DFT results

Within r2SCAN + SOC, KAgBr6 [P-1] is found to have an energy separation of the spin-split valence bands of 0.00 meV, a VB spin-splitting coefficient α of 0.00 eV Å, a conduction-band spin splitting of 0.00 meV and a conduction band spin splitting parameter α_c of 0.00 eV Å.